First-principles data

We ran GGA-PBE on hexagonal ordered Ge₀.₇₅Si₀.₂₅(101̄0) surface (P6₃mc, No. 186) (film thickness: 3.5 Å, termination: H) and found that its electron affinity (EA) is 3.29 eV.

When an ultrathin sheet of orthorhombic ordered Sn₀.₅Ge₀.₅Se (Pmc2₁, No. 26) (3-layer-thick film) is calculated with HSE06@PBE (remark: doubtful), the electron affinity (EA) is 3.13 eV.